DFT results

According to DFT-PBEsol, As<sub>2</sub>AuGe (C2/m) (external pressure of 10 GPa) (remark: without LO-TO splitting) has a highest zone-center phonon of 217 cm-1.